Simulation summary

Calculations on LaNiO2 in P4/mmm, tetragonal (under biaxial strain of -2.4% in the (001) plane, other dimensions fixed) with HSEsol yield an electronic density of states near the Fermi level (within about 0.2 eV) of 0.080 states/eV per atom, a spin polarisation near the Fermi level of 66.36 % and a maximum local spin moment of 0.944 μ_B. With HSE06, we obtain for Mg2YN in R-3m, rhombohedral an electronic density of states near the Fermi level (within about 0.2 eV) of 0.305 states/eV per atom, an average electron speed at the Fermi level of 3.732 10⁵ m/s, a modulus of rigidity (Hill average) of 23.64 GPa, a modulus of elasticity (Hill average) of 62.19 GPa, a stiffness matrix element C11 of 138.3 GPa and a stiffness matrix element C12 of 44.50 GPa. With LDA, we obtain for TiNb2V2N5 in P3m1, trigonal an electronic density of states near the Fermi level (within about 0.2 eV) of 0.343 states/eV per atom. Calculations on black P in Cmce with r²SCAN+rVV10 yield an electronic density of states near the Fermi level (within about 0.2 eV) of 0.013 states/eV per atom. With PBEsol, we obtain for Y3SbSe2 in Immm, orthorhombic an electronic density of states near the Fermi level (within about 0.2 eV) of 0.425 states/eV per atom, a modulus of rigidity (Hill average) of 41.00 GPa, a modulus of elasticity (Hill average) of 104.6 GPa, a polycrystalline Poisson's ratio ν (Hill average) of 0.276, a longitudinal sound velocity vl (polycrystalline) of 4.674 km s⁻¹ and a polycrystalline transverse sound velocity of 2.600 km s⁻¹. Calculations on Ni4CuAl3 in P4/mmm, tetragonal with optB86b-vdW yield an electronic density of states near the Fermi level (within about 0.2 eV) of 0.468 states/eV per atom. Calculations on Mg6LaZr in P4/mmm, tetragonal with HISS yield an electronic density of states near the Fermi level (within about 0.2 eV) of 0.468 states/eV per atom. Calculations on MgZr2Ti in P4/mmm, tetragonal with PBEsol+SOC yield an electronic density of states near the Fermi level (within about 0.2 eV) of 0.947 states/eV per atom.